Simulation summary

Compound, Case, Method, Result
gas-phase abstraction Ir(MeCp)(chd) + Cl → Ir(cyclo[CH2CHCHCHCHCH])(MeCp) + HCl, "chd: 1,3-cyclohexadiene", ωB97X-D3(BJ), q_Hirshfeld(Ir) in product 1 0.15 e; d(Cl–H) of the new bond in the second product 1.28 Å; second-product Mayer bond order for the newly created Cl–H bond 0.99; Hirshfeld charge at the Cl center of the second product -0.13 e
gas-phase abstraction Ir(cod)Cp + CH3 → Ir(cyclo[CH2CH2CHCHCH2CHCHCH])Cp + CH4, "cod: 1,5-cyclooctadiene", ωB97X-D3(BJ), q_Hirshfeld(Ir) in product 1 0.19 e; d(C–H) of the new bond in the second product 1.10 Å; second-product Mayer bond order for the newly created C–H bond 1.00; Hirshfeld charge at the C center of the second product -0.17 e